Q: What does MACE-MPA-0 (machine-learned potential) give for PbSn4 (P-3m1)?
A: The lowest zone-center optical phonon frequency (negative if imaginary) is 16.28 cm-1.

Task: estimate the r2SCAN+D3(BJ) result for C5H10N2O6 (P21) (pressure: 8 GPa).
Answer: lowest zone-center optical phonon frequency (negative if imaginary) 71.53 cm-1

Task: estimate the MACE-MPA-0 (machine-learned potential) result for Hf3CaSr2O9 (Pm).
Answer: lowest zone-center optical phonon frequency (negative if imaginary) 43.22 cm-1

Q: What does PET-OMat-S (machine-learned potential) give for Al3CuRh (I4mm)?
A: The lowest zone-center optical phonon frequency (negative if imaginary) is 118.5 cm-1.

Task: estimate the GGA-PBEsol result for Cr2Ti2C3N (R-3m).
Answer: lowest zone-center optical phonon frequency (negative if imaginary) 120.8 cm-1

Q: What does GGA-PBEsol give for Fr3HI2 (P-3m1)?
A: The lowest zone-center optical phonon frequency (negative if imaginary) is 25.08 cm-1, the one-third of the trace of the high-frequency dielectric tensor is 3.176, the long-wavelength refractive index n∞ averaged over polarisation directions is 1.782 and the optical birefringence (extraordinary minus ordinary) is 0.021.

Q: What does GGA-PBEsol give for Mn2BaF6 (P-31m)?
A: The lowest zone-center optical phonon frequency (negative if imaginary) is 60.53 cm-1.

Q: What does GGA-PBEsol give for Nb4GaC2P (P-6m2)?
A: The lowest zone-center optical phonon frequency (negative if imaginary) is 106.7 cm-1, the reflectivity at 589 nm is 50.76 %, the RI at 589 nm is 3.893, the absorption index k at 589 nm is 2.772, the RI at 193 nm is 2.189 and the absorption index k at 193 nm is 2.564.

Task: estimate the GGA-PBEsol result for CoMoNbTi (Imm2).
Answer: lowest zone-center optical phonon frequency (negative if imaginary) 139.4 cm-1

Q: What does GGA-PBEsol give for CuNiCo2 (P21/m)?
A: The lowest zone-center optical phonon frequency (negative if imaginary) is 92.84 cm-1.

Task: estimate the MACE-MPA-0 (machine-learned potential) result for Ni6PdSi4 (P3m1).
Answer: lowest zone-center optical phonon frequency (negative if imaginary) 47.88 cm-1

Task: estimate the GGA-PBEsol result for InScSr2Te4 (P2/m).
Answer: lowest zone-center optical phonon frequency (negative if imaginary) 38.72 cm-1

Task: estimate the PET-MAD-S 1.6 (machine-learned potential) result for ordered LaP0.2As0.8 (Immm).
Answer: lowest zone-center optical phonon frequency (negative if imaginary) 67.15 cm-1

Q: What does SevenNet-l3i5 (machine-learned potential) give for PtSi4 (Ccce)?
A: The lowest zone-center optical phonon frequency (negative if imaginary) is 80.95 cm-1.

Task: estimate the HSE result for W5Zr4Ta (P4/mmm).
Answer: lowest zone-center optical phonon frequency (negative if imaginary) 32.47 cm-1

Task: estimate the HSE result for ULi4O5 (I4/m) ((001) biaxial strain, ε = +2.25%).
Answer: lowest zone-center optical phonon frequency (negative if imaginary) 99.41 cm-1